Q: What does r²SCAN+rVV10 give for rhombohedral Sr3Sc4O9 (space group R3, no. 146)?
A: The bulk modulus is 137 GPa.

Task: estimate the DFT-r2SCAN result for cubic Tb3GaC (space group Pm-3m, no. 221).
Answer: bulk modulus 82 GPa